HLE16 gives S substituting for O (site 1 of 3) in RbScCr2O8 (space group C2/m) (1 in 24) a theoretical width of the largest electronic gap close to EF of 1.517 eV and a theoretical gap between the highest occupied and lowest unoccupied levels of 1.517 eV. r²SCAN gives the Si_As defect (site 1 of 2) in ordered AlP₀.₃₇₅As₀.₂₅Sb₀.₃₇₅ (space group Cm) (1-in-4 replacement) a theoretical width of the largest electronic gap close to EF of 0.837 eV and a theoretical gap between the highest occupied and lowest unoccupied levels of 0.000 eV. HISS predicts that F substituting for O (site 2 of 4) in CaMnGe2O7 (space group C2) (1 in 21) has a theoretical width of the largest electronic gap close to EF of 3.677 eV, a theoretical gap between the highest occupied and lowest unoccupied levels of 3.677 eV, a total spin magnetic moment of the cell of 10 μ_B and a largest local spin magnetic moment μ_spin of 3.475 μ_B. optB86b-vdW predicts that PbCd₃SeTe₃ (space group Pmm2) has a theoretical width of the largest electronic gap close to EF of 0.991 eV and a theoretical gap between the highest occupied and lowest unoccupied levels of 0.991 eV.